amorphous oxide of Ga and Zn in the atomic ratio 5:1, O atom (bonded to 1 Ga and 2 Zn at 1.82 to 1.91 Å), defect-free, quenched sample 5 by LAK on r2SCAN geometries (remark: such values missed their lab check; a learned potential made the glass) -> quadrupole coupling C_Q of ¹⁷O 4.59 MHz
amorphous oxide of In and Ga in the atomic ratio 2:1, O atom (bonded to 4 In; 3.81 Å from the defect) at an O vacancy (charge 0; the missing O was bonded to 2 In and 1 Ga; nearest metals Ga at 1.6 Å, In at 2.0 Å, In at 2.6 Å, In at 3.1 Å and In at 3.4 Å) by r²SCAN (remark: such values missed their lab check; a learned potential made the glass) -> quadrupole coupling C_Q of ¹⁷O -2.82 MHz, field-gradient asymmetry η 0.44
amorphous phase of In-Ga-Zn-O with 1:4:1 cation stoichiometry, O atom (bonded to 1 In and 2 Ga; 3.20 Å from the defect) at an O vacancy holding two H (charge 0; as two H on metals; the missing O was bonded to 3 Ga; nearest metals Ga at 2.1 Å, Ga at 2.3 Å, Ga at 2.9 Å, Zn at 3.0 Å and Ga at 3.2 Å) by LAK on r2SCAN geometries (remark: such values missed their lab check; a learned potential made the glass; includes a lasting rearrangement of the glass) -> quadrupole coupling C_Q of ¹⁷O 5.57 MHz
amorphous oxide of In and Zn in the atomic ratio 1:2, O atom (bonded to 2 In and 2 Zn; 2.08 Å from the defect) at an O vacancy holding two H (charge +2; as one H on metal and a hydroxyl; the missing O was bonded to 1 In and 3 Zn; nearest metals Zn at 1.7 Å, In at 1.9 Å, Zn at 2.2 Å, Zn at 2.7 Å and In at 3.3 Å) by LAK on r2SCAN geometries (remark: such values missed their lab check; a learned potential made the glass) -> quadrupole coupling C_Q of ¹⁷O 1.46 MHz